Simulation summary

Formula, System, Functional, Remark, Initial-state gallium 1s core-electron binding energy minus its mean value in the film without defects [eV], Initial-state gallium 1s core-electron binding energy minus that of the same atom without the defect [eV]
amorphous In-Ga-O with In:Ga = 1:5, "Ga atom (bonded to 4 O; to 5 O without the defect; 2.36 Å from the defect) at an O vacancy holding two H (charge 0; as two H on metals; the missing O was bonded to 1 In and 2 Ga; nearest metals Ga at 2.0 Å, In at 2.0 Å, Ga at 2.4 Å, Ga at 3.0 Å and Ga at 3.2 Å)", r2SCAN meta-GGA, not checked against measurements; a learned potential made the glass; with the core hole its sign may differ, 0.80, 0.69